crystal & space group & case & method & remark & result \\
\hline
hexagonal MoTaN$_2$(11$\bar{2}$0) surface & P$\bar{6}$m2, no. 187 & 5.7-Å-thick slab & r2SCAN meta-GGA & - & mean nearest-neighbor separation 2.057 Å; slab thickness between the outermost nuclei 4.110 Å; shortest nearest-neighbor distance 1.992 Å \\
wolframite-type gallium tantalate(001) surface & - & 12.4-Å-thick slab & HSE06 hybrid DFT & - & mean nearest-neighbor separation 1.901 Å; slab thickness between the outermost nuclei 11.55 Å; shortest nearest-neighbor distance 1.821 Å \\
orthorhombic SiTe (silicon monotelluride) & Cmc2$_1$, no. 36 & 2D form, 1-layer slab & HSE06+D3 & - & mean nearest-neighbor separation 2.445 Å; vertical height h between the lowest and highest atoms 4.446 Å; cell length a 3.801 Å; cell parameter along the b axis 4.057 Å \\
RuV & - & (110) surface slab, around 8 angstroms thick, outermost ruthenium swapped out for iron & DFT (PBEsol) & doubtful & mean nearest-neighbor separation 2.416 Å; vertical height h between the lowest and highest atoms 6.250 Å; nearest-neighbor distance between a substituted site and the rest of the film 2.271 Å \\
monoclinic Ti$_2$TaHfSe$_8$ & Cm, no. 8 & 2D form, 1-layer slab & r2SCAN+D3(BJ) & - & mean nearest-neighbor separation 2.566 Å; vertical height h between the lowest and highest atoms 3.162 Å; cell length a 3.588 Å; cell parameter along the b axis 12.44 Å \\
cubic Ir$_3$Cr(311) surface & Pm$\bar{3}$m, no. 221 & 3.4-Å-thick slab & r2SCAN meta-GGA & doubtful & mean nearest-neighbor separation 2.528 Å; slab thickness between the outermost nuclei 2.238 Å; shortest nearest-neighbor distance 2.503 Å \\
monoclinic CuLaSrTe$_3$(010) surface & P2$_1$/m, no. 11 & 6.6-Å-thick slab & HSE06 hybrid DFT & - & mean nearest-neighbor separation 2.847 Å; slab thickness between the outermost nuclei 5.672 Å; shortest nearest-neighbor distance 2.573 Å \\
tetragonal ScBaSi(101) surface & P4/nmm, no. 129 & 8.0-Å-thick slab & r2SCAN meta-GGA & - & mean nearest-neighbor separation 2.909 Å; slab thickness between the outermost nuclei 6.949 Å; shortest nearest-neighbor distance 2.645 Å \\
La2Y2Ge2O & I4/mmm & (100) surface, 11.3 Å film & r2SCAN meta-GGA & - & mean nearest-neighbor separation 2.676 Å; slab thickness between the outermost nuclei 9.599 Å; shortest nearest-neighbor distance 2.265 Å \\
trigonal TaHfCN(11$\bar{2}$0) surface & P3m1, no. 156 & 6.2-Å-thick slab & r2SCAN meta-GGA & - & mean nearest-neighbor separation 2.098 Å; slab thickness between the outermost nuclei 4.715 Å; shortest nearest-neighbor distance 2.021 Å \\
hexagonal Al$_2$MgB$_6$(10$\bar{1}$0) surface & P6/mmm, no. 191 & 4.5-Å-thick slab & r2SCAN meta-GGA & - & mean nearest-neighbor separation 1.923 Å; slab thickness between the outermost nuclei 3.193 Å; shortest nearest-neighbor distance 1.681 Å \\
InNiO3 & R3c & (11-20) surface, 10.4 Å film & r2SCAN meta-GGA & - & mean nearest-neighbor separation 1.931 Å; slab thickness between the outermost nuclei 9.456 Å; shortest nearest-neighbor distance 1.852 Å \\
trigonal AgCo$_3$Ir$_2$(11$\bar{2}$0) surface & P3m1, no. 156 & 6.6-Å-thick slab & DFT (PBEsol) & - & mean nearest-neighbor separation 2.438 Å; slab thickness between the outermost nuclei 5.785 Å; shortest nearest-neighbor distance 2.301 Å \\
tetragonal AuCuRb$_2$Cl$_6$(100) surface & I4/mmm, no. 139 & 10.5-Å-thick slab & HSE06 hybrid DFT & - & mean nearest-neighbor separation 2.502 Å; slab thickness between the outermost nuclei 10.63 Å; shortest nearest-neighbor distance 2.131 Å \\
monoclinic Ag$_2$W$_5$(110) surface & C2/m, no. 12 & 8.7-Å-thick slab & r2SCAN meta-GGA & - & mean nearest-neighbor separation 2.589 Å; slab thickness between the outermost nuclei 7.482 Å; shortest nearest-neighbor distance 2.456 Å \\
AgMgSr & - & (100) surface slab, ~9 Å thick, indexed on the ordered crystal's axes, outermost Ag replaced by Hg & DFT (PBEsol) & - & mean nearest-neighbor separation 2.997 Å; vertical height h between the lowest and highest atoms 6.788 Å; nearest-neighbor distance between a substituted site and the rest of the film 2.886 Å \\